Calculations on Pb5SO8 (P21/c) (+2% biaxial strain in the (001) plane) with GGA-PBEsol (remark: without LO-TO splitting) yield a highest zone-center phonon frequency of 1058 cm-1.

With PET-OMat-S (machine-learned potential), we obtain for Hg5BeS3Se3 (P3m1) (remark: without LO-TO splitting) a highest zone-center phonon frequency of 568 cm-1.

Calculations on C5H4N2O2 (P21/m) (at p = 2 GPa) with PET-OMAD-S+D3(BJ) (machine-learned potential) (remark: without LO-TO splitting) yield a highest zone-center phonon frequency of 3193 cm-1.

With MACE-MPA-0 (machine-learned potential), we obtain for ZrWCoSi2 (I-4m2) (remark: without LO-TO splitting) a highest zone-center phonon frequency of 505 cm-1.

With rVV10, we obtain for SbAsTe3 (C2/m) (remark: without LO-TO splitting) a highest zone-center phonon frequency of 169 cm-1.

Calculations on Ge3ZnS4 (R-3m) with PET-MAD-S 1.6 (machine-learned potential) (remark: without LO-TO splitting) yield a highest zone-center phonon frequency of 281 cm-1.

With vdW-DF2, we obtain for Pt2Pb3 (P-3m1) (remark: without LO-TO splitting) a highest zone-center phonon frequency of 101 cm-1.

Calculations on Ca3Ag2AsP3 (Cm) with PET-OMAD-S (machine-learned potential) (remark: without LO-TO splitting) yield a highest zone-center phonon frequency of 363 cm-1.

Calculations on CdSnBr6 (R-3) with PET-OMAD-S (machine-learned potential) (remark: without LO-TO splitting) yield a highest zone-center phonon frequency of 191 cm-1.

Calculations on C6H4S4 (P21/c) (at p = 3 GPa) with r2SCAN+D3(BJ) (remark: without LO-TO splitting) yield a highest zone-center phonon frequency of 3248 cm-1.

With PET-OMat-S (machine-learned potential), we obtain for UCd (P4/mmm) (remark: without LO-TO splitting) a highest zone-center phonon frequency of 133 cm-1.

Calculations on Zr2VGe6 (C222) with PET-OMat-S (machine-learned potential) (remark: without LO-TO splitting) yield a highest zone-center phonon frequency of 253 cm-1.